DFT results

[PBEsol on r2SCAN geometries] AlTi2N (space group P63/mmc, No. 194), vacancy-mediated Zn diffusion, on Al's site, paired with a vacancy of Al (remark: the same calculation in r2SCAN missed its lab check; diffusion in real samples may be far faster): equilibrium-vacancy diffusion activation energy with μ_Al set to bulk Al = 3.96 eV
[r2SCAN+rVV10] In ad-cluster of 3 atoms on Rh(111), lowest form found, unreacted with the surface (remark: this method missed its lab check; the slab's magnetism may be an artefact): energy per atom to break the cluster up completely into isolated adatoms on the surface = 0.06 eV, detachment energy of one atom to an isolated adatom = 0.11 eV, E_bind per atom, free-atom reference (positive = stable) = 3.79 eV
[transition-state theory with Eckart tunneling on PW6B95-D3(BJ)//ωB97X-D3(BJ)] gas-phase reaction HfF3I + HI → HfF2I2 + HF (remark: the same calculation in ωB97M-V missed its lab check on rates): log₁₀[k∞(100 °C)/(cm³ molec⁻¹ s⁻¹)] = -18.3, log₁₀[k∞(200 °C)/(cm³ molec⁻¹ s⁻¹)] = -17.2, log₁₀[k∞(300 °C)/(cm³ molec⁻¹ s⁻¹)] = -16.5, log₁₀[k∞(400 °C)/(cm³ molec⁻¹ s⁻¹)] = -16.0
[DD-r2SCAN] ordered Hf0.5Zr0.5O2 (space group Pc, No. 7), Fe substitutional on Hf (FeHf), net spin 6 μB at charge 0 and 5 μB at charge -1 (remark: the same atoms are lower as another defect; the spin is unsure; the carrier changes its orbital on the way; the host also self-traps holes; such barriers missed their lab check, and real ones can be far lower): Marcus barrier height for hole trapping at the defect with charge -1 = 0.00 eV
[HSE06 hybrid DFT] monoclinic hafnium(IV) oxide (space group P21/c, No. 14), complex formed by a C substitutional on O and a W substitutional on Hf (CO–WHf), in its lowest form at each charge (remark: the supercell may bias an open shell's anisotropy; not checked against measurements): strain derivative of the defect formation energy, dE_f/dε, for biaxial tension in the (001) plane, q = -2, EF at the VBM = -110 meV/%, dE_f/dε (uniaxial stress ∥ [100], tensile ε > 0, q = -2, EF = E_VBM) = -111 meV/%
[optB88-vdW//rev-vdW-DF2] AlH2(pentane-2,4-dionate) adsorbed on Al-terminated NiAl(100), acac: acetylacetonate (remark: the same calculation in rev-vdW-DF2 missed its lab check on binding energies; a bond is so stretched that an adsorbate may be little more than its pieces): adsorption free energy in the harmonic approximation at 200 °C and 10 Pa = -2.24 eV, adsorption free energy in the harmonic approximation at 300 °C and 10 Pa = -1.92 eV, adsorption free energy in the harmonic approximation at 400 °C and 10 Pa = -1.60 eV
[r2SCAN+rVV10] MoF6 adsorption on GaN(0001) covered by NH2 on 0.75 and NH3 on 0.25 of the top Ga atoms, coverage 0.95 per nm², intact (remark: the gap nearly closes, so it's sensitive to the cell and method; the slab has an unscreened polarization field): surface preparation energy (distortion to the adsorption geometry) = 0.03 eV, adsorbate preparation energy = 0.05 eV, interaction energy of adsorbate and substrate frozen in their adsorbed geometries = -0.56 eV, nonlocal vdW term of the adsorption energy = -0.21 eV
[detailed balance with unit sticking on rev-vdW-DF2] cyclo[C(CHCH3)CHCHCHCH] on NiSi(010) with mixed Ni–Si termination (cell axes ordered b < a < c) (remark: this method missed its lab check on binding energies): log10 of the desorption rate constant in s⁻¹ at 200 °C = -13.0, log10 of the desorption rate constant in s⁻¹ at 300 °C = -7.3, log10 of the desorption rate constant in s⁻¹ at 400 °C = -3.3
[HSE06 hybrid DFT] β-gallium sesquioxide (space group C2/m, No. 12), Mo substitutional on Ga (MoGa), on the Ga site with 6 O neighbours at a mean 2.00 Å, net spin 1 μB at charge +2 and 2 μB at charge +1 (remark: such values missed their lab check): free-to-bound emission linewidth at 0 K (electron capture in charge state +2) = 0.54 eV
[ωB97M-V/SMD//B3LYP-D4 with no outer waters] aqueous [Pt(C5H7O2)(OH)(H2O)], square planar, singlet, ligand bound by 2 carbonyl O; ligand, in any protonation state: acetylacetonate (remark: a structure keeps a stray imaginary mode): orbital energy of the HOMO = -8.511 eV, lowest virtual orbital energy εL (possibly a diffuse state) = 0.561 eV, continuum solvation free energy ΔG_solv = -87.0 kJ/mol, electric dipole moment (μ) = 6.33 D
[ωB97M-V//r2SCAN+rVV10] bulk MnCl2 crystal (space group R-3m), etch reaction MnCl2(s) + HNMe2(g) → MnCl(NMe2)(g) + HCl(g) (remark: only r2SCAN+rVV10 has a lab check's verdict): total reaction energy per atom removed = 3.88 eV
[RPBE//rev-vdW-DF2] the reaction CH3CH2I* → C2H5* + I* on Ir(111) precovered with 2.9 CH2CHCH2 per nm², 1.03 nm² cell (remark: the program warned about an electronic state; the layer rearranges into a higher form than its reference, and a lower one may exist; the reactant is unbound in this method, so this means little): reaction barrier measured from the adsorbed reactant = 0.67 eV
[r2SCAN on HSE06 geometries] ZnO (zinc monoxide), complex formed by a Cu substitutional on Zn and a Sn substitutional on Zn (CuZn–SnZn), charge +2, spin 1/2, about C1 symmetry, nucleus: O with 1 Cu at 1.90 Å and 3 Zn at 1.97 to 2.00 Å, 1.9 Å from the atom with the most spin: eQV_zz/h at the ¹⁷O nucleus = -1.42 MHz, integrated spin magnetization in the atom's Voronoi volume = 0.073 electrons
[r2SCAN on r2SCAN+rVV10 geometries] bare GaAs(110), N atom (in C6H18N3Ti; bonded to 2 C and Ti, and to Ga of the surface) of the adsorbed product of the step Ti(NMe2)4 → Ti(NMe2)3* + NMe2*, coverage 0.74 per nm² (remark: the product may have lower forms): ground-state Bader charge of N = -1.24 e, Q_Bader of N (final state, incl. core-hole charge) = -1.20 e, core-hole-induced increase in the adsorbate's Bader electron count (overestimates CT) = 0.32
[HISS] rutile germanium(IV) oxide, Co substitutional on Ge (CoGe), net spin 2 μB at charge -1 and 3 μB at charge -2, in a metastable form at charge -1 (remark: a lower electronic state was found; such values missed their lab check): vertical transition energy for radiative electron capture, initial charge state -1 = 0.69 eV, vertical optical ionization energy, electron to the conduction band, initial charge state -2 = 3.16 eV, vertical emission energy for radiative capture of a hole by the defect in charge state -2 = 1.88 eV, vertical optical ionization energy, hole to the valence band, initial charge state -1 = 4.35 eV
[HSE06 ΔSCF on r2SCAN geometries] a-InGaO (In:Ga = 3:1), O atom (of a hydroxyl; neighbours In at 2.25 Å (which has 5 O), In at 2.28 Å (6 O), In at 2.36 Å (7 O); H at 1.013 Å; 1.01 Å from the defect) at interstitial H (charge -1; as a hydroxyl; nearest metals In at 2.5 Å, In at 2.5 Å, In at 2.6 Å, In at 2.8 Å and In at 3.2 Å) (remark: a learned potential made the glass; metals trap two of the electrons, and in HSE06 such forms are almost never as stable as charge +1; includes a lasting rearrangement of the glass; without the cell's charged background, about 0.2 eV higher per unit of positive charge): O 1s core-level binding energy shift relative to the O average in the defect-free film = 0.49 eV
[PBEsol ΔSCF on r2SCAN+rVV10 geometries] clean Ta(110), Mo atom (in C5MoO5; bonded to 5 C, and to 2 Ta of the surface) of the adsorbed product of the step Mo(CO)6 → Mo(CO)5* + CO*, coverage 0.81 per nm² (remark: its lab check passed, but had no case like this; its calibration, in a metal, may not carry over; the product may have lower forms; less sure for a transition metal in a compound): EB(Mo 3d5/2) (EF = 0, calibrated to one experimental line) = 227.81 eV
[DFT (PBEsol)] Ru_2 on Mo(110)-(2×1)-O (0.5 ML, threefold hollow sites), lowest form found, including any reaction with the surface (remark: the same calculation in r2SCAN+rVV10 missed its lab check; may include a change of the surface itself; it reacts with the surface, and a lower structure may well be missing): energy per atom to break the cluster up completely into isolated adatoms on the surface = 0.22 eV
[r2SCAN meta-GGA] amorphous In-Ga-Zn oxide (In:Ga:Zn = 2:1:2), 28 Zn atoms, defect-free, quenched sample 5 (remark: not checked against measurements; a learned potential made the glass): initial-state Zn 1s core-level shift (CLS) from the mean binding energy of all Zn sites, averaged over the 23 with 4 O nearest neighbours = 0.07 eV, initial-state Zn 1s core-level shift (CLS) from the mean binding energy of all Zn sites, averaged over the 5 with 5 O nearest neighbours = -0.34 eV
[DD-RSH-CAM] BiSbTe3 (space group P2/m, No. 10), Ta substitutional on Sb (TaSb), an ordered alloy (remark: an unsure finite-size correction; spin-orbit coupling matters here, and is left out; less sure for a partly filled d or f shell; a charge may not be stable; this method missed its lab check): charge-state transition level (2+/+) referenced to the VBM = 0.28 eV, charge-state transition level (2+/+) under the CBM = 0.19 eV, charge-state transition level (+/0) referenced to the VBM = 0.43 eV, charge-state transition level (+/0) under the CBM = 0.04 eV
[r2SCAN on HSE06 geometries] monoclinic ZrO2 (space group P21/c), Pt on Zr's site, charge +2, spin 1, about C1 symmetry, nucleus: Pt with 6 O at 1.93 to 1.98 Å, part of the defect, 1.96 Å from the atom with the most spin (remark: transition-metal guests' couplings missed their lab check; a lower, rearranged state exists; the orbital term is left out, and may be large; in a test radical the isotropic part was over 25% off the all-electron value): ¹⁹⁵Pt dipolar hyperfine constant A_dip (A∥ = A_iso + 2A_dip) = -58.5 MHz
[HSE06 ΔSCF on r2SCAN geometries] amorphous In-Ga-Zn oxide (In:Ga:Zn = 10:1:1), hydroxyl's O at an O vacancy holding two H (charge +2) (remark: a learned potential made the glass; without the cell's charged background, about 0.2 eV higher per unit of positive charge; some sites include a lasting rearrangement of the glass): avg. ΔBE(O 1s) (7 sites, vs. mean O BE of the defect-free film) = 1.56 eV, O 1s binding energy minus its mean over O atoms in the defect-free film, lowest of 7 sites = 1.16 eV, highest O 1s core-level shift among 7 sites, relative to the mean O 1s binding energy of the defect-free film = 1.82 eV
[RPBE on r2SCAN geometries] Bi_i in amorphous Ti38B25N37, relaxed from the largest voids, mean over sites (remark: not checked against measurements; a learned potential made the glass): solution energy referenced to bulk Bi = 3.42 eV
[HSE06 hybrid DFT] ZnTe (zinc telluride), Sb substitutional on Zn (SbZn), net spin 1 μB at charge 0 and 0 μB at charge -1 (remark: such values missed their lab check): relaxation energy in charge state 0, from the equilibrium geometry of charge state -1 = 0.75 eV, relaxation energy in charge state -1, from the equilibrium geometry of charge state 0 = 0.43 eV
[HISS] O_i near the a-ZrO2/a-Al2O3 interface, 0.2 Å into the amorphous Al2O3 from interface 2, bonded to 1 Al + 1 O + 2 Zr at charge 0, bonded to 2 Al + 1 Zr at charge -2 (remark: one site in one model; the defect moves or rebonds away from this site; not converged with the cell's size; its depth differs with its charge; the same calculation in HSE06 missed its lab check): effective electron correlation energy, U_eff, of the defect in charge state -1 = -0.99 eV
[r2SCAN+rVV10] β-Si3N4 (0001) slab, Si-H coverage 6.0 nm⁻² and NH coverage 6.0 nm⁻², etch step (*N)2(*NH)SiH + HF(g) → (*N)(*NH)SiHF + *NH (HF breaking the Si-N back bond (to *N)), 1.50 nm² cell (remark: this method missed its lab check on barriers): energy barrier from the adsorbed reactants to the transition state = 0.94 eV, E(TS) − E(separated reactants) = 0.42 eV, reverse activation barrier = 0.51 eV
[r2SCAN meta-GGA] O vacancy near the interface of nitrided SiO2 on Si0.75Ge0.25(110) strained to Si, 0.6 Å into the amorphous SiO2 from interface 1, at a site bonded to 2 Si (remark: one site in one model; shallow levels aren't counted): equilibrium defect charge state across the full band gap of Si0.75Ge0.25 = 0.00 e
[r2SCAN ΔSCF on HSE06 geometries] a-ZrO2/a-SiO2 stack, Si atom (bonded to 1 H at 1.44 Å and 3 O at 1.60 to 1.64 Å; bonded to the added H; 3.0 Å into the amorphous SiO2 from the interface) at interstitial H (charge -1; 2.5 Å into the amorphous SiO2 from the interface) in a stack (remark: atoms' shifts narrowly missed their lab check; one small model of the interface; the frozen core made Si's shifts 12% too large in test molecules; not converged with the cell's size): Si 2p core-level shift relative to the same atom in the defect-free structure = -0.88 eV
[r2SCAN+rVV10//rev-vdW-DF2] the reaction CHCHCCHC* → CHCHCCC* + H* on Co/Si-terminated CoSi2(110) (remark: the same calculation in rev-vdW-DF2 missed its lab check): reaction barrier measured from the adsorbed reactant = 1.07 eV
[DD-RSH-CAM] ceria (CeO2) (space group Fm-3m), Ru on Ce's site (remark: not converged with the cell's size; less sure for a partly filled d or f shell; r2SCAN misplaces the host's 4f levels; a charge may not be stable): charge-state transition level (2-/3-) referenced to the VBM = 3.69 eV, charge-state transition level (2-/3-) under the CBM = 1.45 eV
[r2SCAN meta-GGA] amorphous indium gallium zinc oxide with an atomic ratio of In:Ga:Zn = 3:1:1, Ga atom (bonded to 5 O; to 6 O without the defect; 3.57 Å from the defect) at interstitial H (charge -1; as H on metal; nearest metals In at 1.8 Å, In at 2.2 Å, In at 2.8 Å, Ga at 3.6 Å and In at 3.6 Å) (remark: not checked against measurements; a learned potential made the glass; the structure isn't a minimum in HSE06; usually not the lowest form at this charge; includes a lasting rearrangement of the glass; without the cell's charged background, about 0.2 eV higher per unit of positive charge; with the core hole its sign may differ): initial-state Ga 1s core-level shift (CLS) from the mean Ga binding energy in the defect-free film = -0.47 eV, defect-induced initial-state shift in the Ga 1s binding energy of the same atom = -0.15 eV
[r2SCAN+rVV10//rev-vdW-DF2] solid Fe(C10H14O2)(CO)3 (C10H14O2 has SMILES CCCC(=O)OC1=CC=CCC1), molecular crystal, space group P21/c, 4 formula units per primitive cell (remark: the same calculation in rev-vdW-DF2 missed its lab check on differences between like compounds; melting and decomposition are ignored): common logarithm of the equilibrium vapor pressure in Pa at 25 °C = -2.8, common logarithm of the equilibrium vapor pressure in Pa at 50 °C = -1.3, common logarithm of the equilibrium vapor pressure in Pa at 100 °C = 1.1, common logarithm of the equilibrium vapor pressure in Pa at 150 °C = 3.0, subl. temp. (VP = 1 mmHg) = 398 K